{"formula": "amorphous InGaZnO4 with a low mass density of 5.24 g cm⁻³", "case": "Ga atom (bonded to 4 O; 3.98 Å from the defect) at interstitial H (charge +1; as a hydroxyl; nearest metals Ga at 2.4 Å, Ga at 2.5 Å, Zn at 2.9 Å, Zn at 3.1 Å and Ga at 3.2 Å)", "xc": "r2SCAN", "remark": "not checked against measurements; a learned potential made the glass; without the cell's charged background, about 0.2 eV higher per unit of positive charge; with the core hole its sign may differ", "initial-state Ga 1s binding-energy shift (relative to its element's mean in the defect-free film) [eV]": 0.02, "initial-state Ga 1s binding-energy shift (relative to the same atom without the defect) [eV]": 0.12}